{"formula": "originally bare monoclinic HfO2(-111) on which O has been replaced by 2 Br at 3.1 per nm²", "case": "recoil ejection of HfBr from the surface, kick along the outward normal to the group HfBr as a whole with ligands that it shared with its neighbours, which has 4 Hf-O, 1 Hf-Br and 1 Br-Hf bonds to the surface and whose Hf lies 2.50 Å below the highest atom, 1.31 nm² cell at 0 K, one trajectory after a recoil of 27.44 eV, the departing fragment being the kicked atoms with any ligands that hung on them, less any that have broken away", "xc": "r2SCAN molecular dynamics", "force pulling the departing fragment back (at 13.03 fs) [eV/Å]": 6.17, "force pulling the departing fragment back (at 23.35 fs) [eV/Å]": 6.51, "force pulling the departing fragment back (at 36.22 fs) [eV/Å]": 5.93, "force pulling the departing fragment back (at 49.63 fs) [eV/Å]": 6.15, "force pulling the departing fragment back (at 65.52 fs) [eV/Å]": 6.20, "force pulling the departing fragment back (at 81.68 fs) [eV/Å]": 4.44}